the w-BN (11-20) surface [P63mc] (film 11.5 angstroms in thickness) was studied in r2SCAN, where its theoretical band-gap energy equals 4.56 eV. Experimentally, bulk BN (h-BN, P63/mmc) has a band gap of 6.1 eV.